According to DFT-HSE06, Li₅VOF₅ [P4/mmm, tetragonal] has a calculated band gap of 3.13 eV.
According to DFT-r2SCAN, SrGa₂AsH₂ [Cm, monoclinic] has a calculated band gap of 1.06 eV.
At the DFT-HSE06 level, Li₂CeF₆ [P3̄1m, trigonal] shows a calculated band gap of 5.13 eV.
According to DFT-HSE06, TaOCl₂ [C2/m, monoclinic] has a calculated band gap of 1.86 eV.
According to DFT-HSE06, K₂SnO₂ [P2₁2₁2₁, orthorhombic] has a calculated band gap of 3.20 eV.
At the DFT-HSE06 level, Mg₅TaO₃N₃ [C2/m, monoclinic] shows a calculated band gap of 2.81 eV.
At the rev-vdW-DF2 level, NbMo2ReTe8 [Pmm2] shows a calculated band gap of 0.60 eV.
In the lab, NbBr5 (phase not stated) shows a band gap of 2.0 eV. At the DFT-HSE06 level, NbBr₅ [P1̄, triclinic] shows a calculated band gap of 2.41 eV.
According to DFT-HSE06, LiPb₂InS₄ [C2/m, monoclinic] has a calculated band gap of 1.34 eV.
According to r2SCAN+rVV10, Sr2Hg [I4/mmm] has a calculated band gap of 0.00 eV.
When CaSnS3 (orthorhombic, Pnma) is measured, the band gap is 1.72 eV (film). According to r2SCAN+rVV10, CaSnS₃ [R3̄, rhombohedral] has a calculated band gap of 2.17 eV.
In experiments on WTe2 (1T'), the band gap is 0.06 eV (monolayer, film, epitaxial, approximate, spin-orbit gap, STS and ARPES). At the DFT-HSE06 level, WTe₂ [P6̄m2, hexagonal] shows a calculated band gap of 1.37 eV.
At the DFT-HSE06 level, Mo₂Te₃Se [P3m1, trigonal] shows a calculated band gap of 0.99 eV.
At the G0W0 with spin-orbit coupling level, TaO(PO₄) [Cc, monoclinic] shows a calculated band gap of 6.05 eV.
According to DFT-HSE06, LiZnI₇ [P1, triclinic] has a calculated band gap of 2.01 eV.
According to DFT-r2SCAN, Hg3SiTe2F6 [P-3m1] (no spin) has a calculated band gap of 3.52 eV.